Zn8S6TeSe (space group Pm)
functional: SevenNet-0 (machine-learned potential)
remark: without LO-TO splitting
highest-frequency Γ mode without LO–TO splitting: 269 cm-1

MoPF6 (space group R-3, No. 148)
functional: MACE-MPA-0 (machine-learned potential)
remark: doubtful: it relaxed to a cell whose proportions differ from the given one's by over 8%; without LO-TO splitting
highest-frequency Γ mode without LO–TO splitting: 514 cm-1

Fr2SnH6 (space group P-3m1, No. 164)
functional: PET-MAD-S 1.6+D3(BJ) (machine-learned potential)
remark: without LO-TO splitting
highest-frequency Γ mode without LO–TO splitting: 1586 cm-1

YTaO4 (space group P-4m2)
functional: r2SCAN meta-GGA
remark: without LO-TO splitting
highest-frequency Γ mode without LO–TO splitting: 675 cm-1
measured: YTaO4 (M fergusonite (monoclinic)): highest zone-centre phonon = 825 cm⁻¹ (Raman-active modes only, Raman spectroscopy)

U2OsC2 (space group I4/mmm, No. 139), +3.6% biaxial strain parallel to (001)
functional: DFT-LDA
remark: without LO-TO splitting
highest-frequency Γ mode without LO–TO splitting: 684 cm-1

La3Ta2N5O2 (space group I4/mmm, No. 139)
functional: MACE-MPA-0 (machine-learned potential)
remark: without LO-TO splitting
highest-frequency Γ mode without LO–TO splitting: 821 cm-1

Hg2Zn3Se3Te2 (space group R3m)
functional: SevenNet-0 (machine-learned potential)
remark: without LO-TO splitting
highest-frequency Γ mode without LO–TO splitting: 191 cm-1

Ru2CoPt4Al (space group P4/mmm, No. 123)
functional: PET-OMat-S (machine-learned potential)
remark: not the ground state; without LO-TO splitting
highest-frequency Γ mode without LO–TO splitting: 258 cm-1

SnO2 (space group P-3m1)
functional: r2SCAN+D3(BJ)
remark: without LO-TO splitting
highest-frequency Γ mode without LO–TO splitting: 519 cm-1
measured: SnO2 (rutile, P42/mnm): highest zone-centre phonon = 776 cm⁻¹ (single crystal, B2g, Raman)

Zr3CrAl2C2 (space group P3m1, No. 156)
functional: PET-OMat-S (machine-learned potential)
remark: without LO-TO splitting
highest-frequency Γ mode without LO–TO splitting: 591 cm-1

C11H6ClO3P (space group P-1, No. 2), at a pressure of 4.5 GPa
functional: rVV10
remark: without LO-TO splitting
highest-frequency Γ mode without LO–TO splitting: 3226 cm-1

Pb2AuCuS2F2 (space group P-4m2)
functional: SevenNet-0 (machine-learned potential)
remark: without LO-TO splitting
highest-frequency Γ mode without LO–TO splitting: 235 cm-1

BaYPdNiO5 (space group P4mm, No. 99)
functional: PET-OMat-S (machine-learned potential)
remark: without LO-TO splitting
highest-frequency Γ mode without LO–TO splitting: 559 cm-1

Hf4N3 (space group R-3m, No. 166)
functional: PET-MAD-S 1.6 (machine-learned potential)
remark: without LO-TO splitting
highest-frequency Γ mode without LO–TO splitting: 517 cm-1

VCoGe (space group P4/nmm, No. 129)
functional: GGA-PBEsol
remark: without LO-TO splitting
highest-frequency Γ mode without LO–TO splitting: 359 cm-1

Cu8Al (space group I4/mmm)
functional: GGA-PBEsol
remark: without LO-TO splitting
highest-frequency Γ mode without LO–TO splitting: 304 cm-1

Ge2Si7C (space group R3m, No. 160)
functional: PET-OMat-S (machine-learned potential)
remark: without LO-TO splitting
highest-frequency Γ mode without LO–TO splitting: 727 cm-1

LaNbP2 (space group R-3m, No. 166)
functional: PET-MAD-S 1.6 (machine-learned potential)
remark: without LO-TO splitting
highest-frequency Γ mode without LO–TO splitting: 336 cm-1

BaMg2Si2O7 (space group C2/c, No. 15), uniaxial strain ∥ [100]: -2%
functional: r2SCAN meta-GGA
remark: without LO-TO splitting
highest-frequency Γ mode without LO–TO splitting: 1044 cm-1

Mn3CoRuGe3 (space group P6322)
functional: MACE-MPA-0 (machine-learned potential)
remark: without LO-TO splitting
highest-frequency Γ mode without LO–TO splitting: 312 cm-1

Ag2Cu2TiS4 (space group I-42m, No. 121)
functional: GGA-PBEsol
remark: without LO-TO splitting
highest-frequency Γ mode without LO–TO splitting: 430 cm-1

FeCo2Pd (space group P4/mmm, No. 123)
functional: MACE-MPA-0 (machine-learned potential)
remark: without LO-TO splitting
highest-frequency Γ mode without LO–TO splitting: 213 cm-1

Co2Ga2Ge (space group P-3m1, No. 164)
functional: PET-OMat-S (machine-learned potential)
remark: without LO-TO splitting
highest-frequency Γ mode without LO–TO splitting: 278 cm-1

Mo2SSe3 (space group P3m1), +3% biaxial strain in the (0001) plane
functional: GFN1-xTB (tight binding)
remark: doubtful: it relaxed to a cell whose proportions differ from the given one's by over 8%; without LO-TO splitting
highest-frequency Γ mode without LO–TO splitting: 346 cm-1

ordered Ca0.8Sr0.2Te (space group R-3m, No. 166)
functional: PET-MAD-S 1.6 (machine-learned potential)
remark: without LO-TO splitting
highest-frequency Γ mode without LO–TO splitting: 227 cm-1

CTe2 (space group Pnma)
functional: HSE06+D3
remark: without LO-TO splitting
highest-frequency Γ mode without LO–TO splitting: 1138 cm-1

MgNi3O4 (space group Pm-3n, No. 223)
functional: CHGNet 0.3.0 (machine-learned potential)
remark: without LO-TO splitting
highest-frequency Γ mode without LO–TO splitting: 501 cm-1

Mo3Rh (space group Pm-3n, No. 223)
functional: PET-OMat-S (machine-learned potential)
remark: without LO-TO splitting
highest-frequency Γ mode without LO–TO splitting: 259 cm-1

AgAu2Fe4 (space group Cmmm)
functional: EAM (force field)
remark: without LO-TO splitting
highest-frequency Γ mode without LO–TO splitting: 259 cm-1

Mo4Fe (space group I4/m)
functional: MACE-MPA-0 (machine-learned potential)
remark: without LO-TO splitting
highest-frequency Γ mode without LO–TO splitting: 224 cm-1

AgBSi4N4 (space group P-43m, No. 215)
functional: r2SCAN meta-GGA
remark: without LO-TO splitting
highest-frequency Γ mode without LO–TO splitting: 1255 cm-1

RbNCO (space group R3m, No. 160)
functional: HSE06 hybrid DFT
remark: without LO-TO splitting
highest-frequency Γ mode without LO–TO splitting: 2257 cm-1